DFT results

[DD-PBE0 on HSE06 geometries] alpha-quartz SiO2 in P3221, Al on Si's site next to interstitial Cu, charge -1, spin 1/2, about C2 symmetry, nucleus: O with 2 Si at 1.62 Å, 4.59 Å from the atom with the most spin, mean of 2 alike (remark: this charge is never the stable one): isotropic part of the ¹⁷O hyperfine tensor = -4.27 MHz, uniaxial hyperfine constant b of the oxygen-17 nucleus (A∥ = a + 2b) = -1.14 MHz, electric quadrupole interaction constant eQV_zz/h of O-17 = -5.09 MHz, net spin within the atom's Voronoi cell = 0.006 electrons
[r²SCAN on HSE06 geometries] corundum (aluminum(III) oxide), point defect Cu_{Al}, charge +1, spin 1/2, about C1 symmetry, nucleus: O with 3 Al at 1.88 to 1.98 Å and 1 Cu at 1.99 Å, 1.99 Å from the atom with the most spin (remark: in a test radical the isotropic part was over 25% off the all-electron value): isotropic part of the ¹⁷O hyperfine tensor = -47.3 MHz, uniaxial hyperfine constant b of the oxygen-17 nucleus (A∥ = a + 2b) = -29.1 MHz
[DD-PBE0 on HSE06 geometries] monoclinic hafnium(IV) oxide in P21/c, no. 14, point defect Ni_{Hf}, charge -2, spin 1, about C1 symmetry, nucleus: O with 3 Hf at 2.10 to 2.18 Å and 1 Ni at 2.29 Å, 2.29 Å from the atom with the most spin: isotropic part of the ¹⁷O hyperfine tensor = -11.4 MHz, uniaxial hyperfine constant b of the oxygen-17 nucleus (A∥ = a + 2b) = -2.58 MHz, electric quadrupole interaction constant eQV_zz/h of O-17 = -0.76 MHz, net spin within the atom's Voronoi cell = 0.022 electrons
[DFT-HSE06] bixbyite diindium trioxide in Ia-3, no. 206, Si_{In}–N_{O}, charge +1, spin 1/2, on the In site with 6 O at a mean 2.19 Å, about C1 symmetry, nucleus: O with 1 Si at 1.68 Å and 2 In at 2.47 to 2.48 Å, 2.74 Å from the atom with the most spin (remark: this charge is never the stable one): isotropic part of the ¹⁷O hyperfine tensor = -9.01 MHz, uniaxial hyperfine constant b of the oxygen-17 nucleus (A∥ = a + 2b) = -6.74 MHz, electric quadrupole interaction constant eQV_zz/h of O-17 = -4.67 MHz, asymmetry parameter of the electric-field-gradient (EFG) tensor = 0.34, net spin within the atom's Voronoi cell = 0.036 electrons, s-orbital spin population in the atom's PAW sphere = 0.001 electrons
[PBEsol on HSE06 geometries] beta-gallium sesquioxide, point defect C_{O}, charge +1, spin 1/2, on the O site with 3 Ga at a mean 1.87 Å, about Cs symmetry, nucleus: O with 4 Ga at 1.83 to 2.10 Å, 2.72 Å from the atom with the most spin, mean of 2 alike (remark: this charge is never the stable one): isotropic part of the ¹⁷O hyperfine tensor = -10.2 MHz, uniaxial hyperfine constant b of the oxygen-17 nucleus (A∥ = a + 2b) = -8.13 MHz, electric quadrupole interaction constant eQV_zz/h of O-17 = -2.50 MHz, net spin within the atom's Voronoi cell = 0.049 electrons
[PBEsol on HSE06 geometries] sinoite (disilicon dinitride oxide), v_{O}–B_{Si}, charge 0, spin 1/2, about C1 symmetry, nucleus: O with 2 Si at 1.62 Å, 3.78 Å from the atom with the most spin: isotropic part of the ¹⁷O hyperfine tensor = -6.34 MHz, uniaxial hyperfine constant b of the oxygen-17 nucleus (A∥ = a + 2b) = -0.51 MHz, electric quadrupole interaction constant eQV_zz/h of O-17 = -5.03 MHz, net spin within the atom's Voronoi cell = 0.004 electrons
[PBEsol on HSE06 geometries] wurtzite zinc monoxide, v_{Zn}–In_{Zn}, charge +1, spin 1, about Cs symmetry, nucleus: O with 4 Zn at 1.95 to 1.98 Å, 3.01 Å from the atom with the most spin, mean of 2 alike: isotropic part of the ¹⁷O hyperfine tensor = -0.95 MHz, uniaxial hyperfine constant b of the oxygen-17 nucleus (A∥ = a + 2b) = -3.72 MHz, electric quadrupole interaction constant eQV_zz/h of O-17 = -0.51 MHz, net spin within the atom's Voronoi cell = 0.048 electrons
[DD-PBE0 on HSE06 geometries] monoclinic ZrO2 in P21/c, Sb on Zr's site, charge 0, spin 1/2, about C1 symmetry, nucleus: O with 1 Sb at 2.04 Å and 2 Zr at 2.09 to 2.17 Å, 2.04 Å from the atom with the most spin (remark: this charge is never the stable one): isotropic part of the ¹⁷O hyperfine tensor = -65.0 MHz, uniaxial hyperfine constant b of the oxygen-17 nucleus (A∥ = a + 2b) = -14.6 MHz, electric quadrupole interaction constant eQV_zz/h of O-17 = -4.56 MHz, net spin within the atom's Voronoi cell = 0.089 electrons